Formula	Space group	Case	Method	Result
Sr5Ni2Cr3O14	C2/m, No. 12	-	PBE+U	atomic volume 13.3 Å^3/atom
AuAgTl6	R-3m, No. 166	-	GGA-PBE	formation energy 0.09 eV per atom
Cs2Cd2Cl3Br3	P-6m2, No. 187	(10-10) plane strained biaxially by +3%	GGA-PBE	strain energy 4.067 meV atom⁻¹; average of the two in-plane principal stresses (tension taken as positive) 0.680 GPa
CrNbTe4	Cmmm, No. 65	-	MACE-MPA-0 (machine-learned potential)	formation energy -0.18 eV per atom
Hf3GeO8	P2/m, No. 10	under 3 GPa pressure	WC	electron effective mass 0.53 m_0
CoCu2Al	Cmmm, No. 65	-	SevenNet-l3i5 (machine-learned potential)	VRH shear modulus G 54.41 GPa; Young's modulus (Voigt–Reuss–Hill average) 146.8 GPa; Hill-averaged Poisson ratio 0.349; longitudinal sound speed in the polycrystalline material 5.699 km s⁻¹; polycrystalline shear wave velocity 2.744 km s⁻¹; Debye characteristic temperature from elastic data 398.5 K
MgPbZnS3	Imm2, No. 44	under 4 GPa pressure	GGA-PBE	atomic volume 19.7 Å^3/atom
WTi3O8	C2/m, No. 12	-	SCAN	net magnetic moment μ 0.16 μB per atom